Calculations on electron carriers in CdIn2GeN4 (I-42m) with HSE06 + SOC yield a peak relaxation-time-normalized power factor at room temperature of 1.3 ×10¹⁰ W/(m K² s), a peak relaxation-time-normalized power factor at 600 K of 3.6 ×10¹⁰ W/(m K² s) and a peak relaxation-time-normalized power factor at 900 K of 6.6 ×10¹⁰ W/(m K² s).

In the lab, Y(OH)3 (P63/m) shows a formation enthalpy of -339.5 kcal/mol (298 K). Calculations on hexagonal yttrium trihydroxide (P63/m) with r2SCAN yield a ΔHf of -2.1 eV/atom.